Simulation summary

PBE0-D3(BJ) on r2SCAN+rVV10 geometries gives the reaction P-O + HF → P-F + H-O of one molecule with one P-O bond in PSG with a cation fraction P/(P + Si) of 1/9 (model Si32P4O74) (at one 1.56 Å bond picked as typical, with the attacked P bonded to 4 O, and the leaving O to 1 P and 1 Si at an angle of 143° to the bond) (remark: not checked against measurements; the glass is a bond-switching model) an encounter complex energy relative to the infinitely separated molecule and glass of -0.53 eV.
PBE0-D3(BJ) on r2SCAN+rVV10 geometries gives the reaction Si-N + H2 → Si-H + H-N of one molecule with one Si-N bond in amorphous SiBCN (hydrogen content 8 at.%, cell composition Si28B24N54C8H10) (at one 1.77 Å bond picked as typical, with the attacked Si bonded to 4 N, and the leaving N to 1 B and 2 Si at angles of 110° and 130° to the bond) (remark: not checked against measurements; the glass is a bond-switching model; this glass's gap and easiest reactions may be those of defects) an encounter complex energy relative to the infinitely separated molecule and glass of -0.20 eV.
rev-vdW-DF2 on r2SCAN+rVV10 geometries gives the reaction Si-H + H2 → Si-H + H2 of one molecule with one Si-H bond in a-SiCN:H (39 at.% H, Si36N22C28H54) (at one 1.5 Å bond picked as typical, with the attacked Si bonded to 1 H, 1 N and 2 C, and the leaving H to 1 Si) (remark: not checked against measurements; the glass is a bond-switching model) an encounter complex energy relative to the infinitely separated molecule and glass of -0.11 eV.
PBE0-D3(BJ) on r2SCAN+rVV10 geometries predicts that the reaction Si-O + HF → Si-F + H-O of one molecule with one Si-O bond in fluorosilicate glass (SiOF) with 7% F (modelled as Si36F8O68) (at one 1.62 Å bond picked as typical, with the attacked Si bonded to 4 O, and the leaving O to 2 Si at an angle of 150° to the bond) (remark: not checked against measurements; the glass is a bond-switching model) has an encounter complex energy relative to the infinitely separated molecule and glass of -0.20 eV.